Simulation summary

Within HSE06 on r2SCAN+rVV10 geometries, an M-phase (P21/c) Hf$_{0.5}$Zr$_{0.5}$O$_2$ (-101) film with 8 layers of metal ions and vacuum on both sides (Hf and Zr in alternate planes, with 1 × (O replaced by NH) on each face per 35 Å² cell) (remark: this method missed its lab check; sensitive to the arrangement of H; the k-mesh can miss a band edge) is found to have an ionisation potential from the bulk valence band maximum averaged over the two faces of 7.04 eV.